{"formula": "otherwise H-terminated Ge(110)", "case": "reaction PH2* + H* → PH* + H2(g) (elimination from an adsorbed fragment; the group's H leaves with the other site's H) at two bonded surface atoms (Ge-PH2 and Ge-H), 1.36 nm² slab cell", "xc": "r2SCAN+rVV10", "d(H–H) at the TS (bond formed) [Å]": 0.78, "transition-state interatomic distance of the P–H bond broken in the reaction [Å]": 2.33, "transition-state interatomic distance of the Ge–H bond broken in the reaction [Å]": 2.38, "lower bound on the imaginary vibrational wavenumber of the transition state [1/cm]": 290}
{"formula": "a-Ga-Zn-O (cation ratio Ga:Zn = 1:5)", "case": "O atom (bonded to 1 Ga and 3 Zn; 2.68 Å from the defect) at interstitial H (charge -1; as H on metal; nearest metals Zn at 1.7 Å, Ga at 1.8 Å, Zn at 2.2 Å, Zn at 3.0 Å and Zn at 3.1 Å)", "xc": "LAK on r2SCAN geometries", "remark": "such values missed their lab check; a learned potential made the glass; usually not the lowest form at this charge", "NQCC C_Q for ¹⁷O [MHz]": 2.50}
{"formula": "a-In-Zn-O (cation ratio In:Zn = 2:1)", "case": "O atom (bonded to 2 In and 1 Zn; to 2 In and 2 Zn without the defect; 3.45 Å from the defect) at interstitial H (charge -1; as H on metal; nearest metals In at 2.0 Å, In at 2.1 Å, In at 2.8 Å, In at 3.0 Å and Zn at 3.0 Å)", "xc": "DFT-r2SCAN", "remark": "such values missed their lab check; a learned potential made the glass; usually not the lowest form at this charge; includes a lasting rearrangement of the glass", "NQCC C_Q for ¹⁷O [MHz]": 3.22, "asymmetry parameter η of the electric field gradient tensor": 0.22}
{"formula": "InGaZnO4", "sg": "No. 10", "case": "vacancy-Mg pair (V_In–Mg_Zn), cation-ordered structure, In site coordinated by 6 O, average distance 2.19 Å, total magnetic moment 2 μB for q = -1 and 1 μB for q = -2", "xc": "HISS", "remark": "the same atoms are lower as another defect; from an extrapolated curve; such barriers missed their lab check, and real ones can be far lower", "ΔE_b for hole capture, q = -2 (classical, from potential energy curves along the configuration coordinate) [eV]": 0.08}
{"formula": "glassy HfOF2", "case": "reaction Hf* + 4 F* + 4 SiI4(g) → Hf vacancy + HfI4(g) + 4 SiFI3(g) at a top Hf atom (originally bonded to 6 F), lateral cell area of 1.39 nm²", "xc": "ωB97M-V//r2SCAN+rVV10", "remark": "r2SCAN+rVV10 missed its lab check on which materials etch; one site of one small amorphous model", "overall energy of reaction per atom etched [eV]": 2.12}
{"formula": "bare wurtzite ZnO(10-10)", "case": "ordered monolayer of the sulfonic acid C4H10O3S (R-SO3H → RSO3* + H*, R = butyl, H* on a surface anion), grafting density 2.39 molecules/nm², 2 per simulation cell", "xc": "optB88-vdW on rev-vdW-DF2 geometries", "remark": "this kind of calculation missed its lab check; such changes were mostly too negative", "work function change upon coating (vacuum level shift, no band bending) [eV]": 0.15}
{"formula": "α-Al2O3", "case": "Y-C pair (Y_Al–C_O), charge -1, spin 1/2, about C1 symmetry, nucleus: C with 3 Al at 1.89 to 1.96 Å and 1 Y at 2.20 Å, part of the defect and with the most spin", "xc": "DD-PBE0 on HSE06 geometries", "isotropic ¹³C hyperfine coupling constant [MHz]": 44.7, "¹³C anisotropic hyperfine parameter b (A∥ = a + 2b) [MHz]": 66.1, "∫(ρ↑ − ρ↓) dV over the atom's Voronoi cell [electrons]": 0.763}
{"formula": "polar orthorhombic ZrO2 doped with 3.12% Sr (cation-site basis) with both compensating (1.56%) and uncompensated (3.12%) vacancies on the O sites", "case": "0 GPa, Zr31SrO61 quasirandom supercell, single configuration", "xc": "DFT-r2SCAN", "remark": "not checked against measurements", "computed bandgap (counting any defect levels) [eV]": 1.55}
{"formula": "solution-phase reaction H2O + Ge(OH)(GeH3)2(OGeH3) → GeH3(OH) + Ge(OH)2(GeH3)2 (solvent: water)", "case": "1 mol dm⁻³ in pure water, undissociated forms, no explicit solvent", "xc": "PBE0-D3(BJ)/SMD//B3LYP-D4", "remark": "checked against only a few measurements", "G(products) − G(reactants) at 25 °C [kJ/mol]": -4.4}
{"formula": "amorphous In-Ga-Zn oxide (In:Ga:Zn = 1:2:1)", "case": "O atom (bonded to 1 In, 2 Ga and 1 Zn; 3.75 Å from the defect) at an O vacancy holding two H (charge +2; as one H on metal and a hydroxyl; the missing O was bonded to 2 Ga and 1 Zn; nearest metals Ga at 1.6 Å, Zn at 2.7 Å, Ga at 2.8 Å, Ga at 2.8 Å and Ga at 3.1 Å)", "xc": "LAK on r2SCAN geometries", "remark": "such values missed their lab check; a learned potential made the glass", "NQCC C_Q for ¹⁷O [MHz]": -1.07}
{"formula": "Ta3N5 glass", "case": "reaction Ta-N + CH3OH → Ta-OCH3 + H-N of one molecule with one Ta-N bond, at one 2.11 Å bond picked for a low transition state, with the attacked Ta bonded to 6 N, and the leaving N to 4 Ta at angles of 95°, 119° and 148° to the bond, at the transition state", "xc": "r2SCAN+rVV10", "remark": "a learned potential made the glass; other bonds change too; the attacked bond doesn't fully break", "net charge on the attacked Ta by Bader partitioning [e]": 2.63, "AIM charge on the departing nitrogen atom [e]": -1.53, "Bader charge q of the O from the incoming molecule [e]": -1.20, "Bader charge of the transferred hydrogen [e]": 0.57}
{"formula": "one Br atom on free-standing graphene with a V_6 pore whose 6 edge carbons are each capped by one H", "case": "at the saddle point for passage through the sheet", "xc": "HSE06-D3(BJ) on r2SCAN+rVV10 geometries", "remark": "the spin state depends on the k-mesh", "magnetic moment from the integrated net spin density [μ_B]": 1}